First-principles data

* trigonal lead cadmium telluride (PbCdTe2) (space group P3m1): MACE-MPA-0 (machine-learned potential) volume per atom 42.5 Å³/atom
* monoclinic W4S3Se5 (space group Cm), Cm ordered phase, 55% dissimilar pairs: GFN1-xTB (tight binding) volume per atom 18.1 Å³/atom
* TaCrMoC3 (space group P3m1): MACE-MPA-0 (machine-learned potential) min. optical phonon freq. at Γ (imag. as negative) -39.31 cm-1
* triclinic rubidium manganese oxide (Rb4MnO3) (space group P-1): PBE+U unit cell dimension a 7.100 angstrom, lattice constant b 7.157 angstrom, unit cell dimension c 9.799 angstrom